Computed values

formula	case	theory	remark	adsorption energy (negative if bound) [eV]
MoF₆ adsorbed on α-cristobalite SiO₂(101) with a mixed termination of 2.4 trimethylsiloxy and 2.4 OH nm⁻²	coverage 0.61 per nm², intact	RPBE-D3//r2SCAN+rVV10	not checked against measurements; one of several forms of this termination	-0.27